Computed values

r2SCAN on r2SCAN+rVV10 geometries gives a free-standing (110) film of 8 cation layers cut from tetragonal (P42/nmc) ZrO2 (indexed on a 3.6 × 3.6 × 5.2 Å cell, bare) (remark: not checked against measurements; it may have no barrier to the lower form; only metastable) a specific surface energy (mean of both faces) of 1.77 J/m2, a relative energy ΔE referenced to monoclinic P21/c bulk of 445.8 meV per cation and an absolute electrostatic potential energy difference between the vacuum regions on either side of the slab of 0.02 eV.
PBEsol on r2SCAN+rVV10 geometries predicts that a free-standing (100) slab of antipolar orthorhombic (Pbca) Hf0.5Zr0.5O2 with 6 cation layers (indexed on a 10.0 × 5.2 × 5.1 Å cell, Hf and Zr in alternate planes, with 4 H2O taken up on each face per 27 Å² cell) (remark: the same calculation in r2SCAN+rVV10 missed its lab check) has a specific surface energy (mean of both faces, relative to the crystal and free H2O at 0 K) of -1.06 J/m2 and a ΔE per adsorbed H2O with respect to the clean film (negative when adsorption is favored) of -1.194 eV.
LDA on r2SCAN+rVV10 geometries predicts that a substrate-free HfO2 film 5 cation layers thick, cut parallel to the (101) plane of the non-polar Pbcn crystal (indexed on a 4.9 × 5.7 × 5.2 Å cell, bare) (remark: not checked against measurements) has a specific surface energy (mean of both faces) of 1.86 J/m2, a relative energy ΔE referenced to monoclinic P21/c bulk of 1133.3 meV per cation, a bulk energy of the parent phase with respect to monoclinic P21/c bulk of 184.9 meV per cation and an absolute electrostatic potential energy difference between the vacuum regions on either side of the slab of 0.00 eV.